{"compound": "monocation [Pd(C3H3O4)(H2O)3]⁺ in water solution", "system": "square planar, singlet, ligand bound by 1 carboxyl O, protonated at carboxyl O; ligand, in any protonation state: malonate", "method": "B3LYP-D4/C-PCM with no outer waters", "bond length from Pd to the ligand's carboxyl O [Å]": 1.999, "shortest bond length from Pd to water [Å]": 2.035, "longest bond length from Pd to water [Å]": 2.063}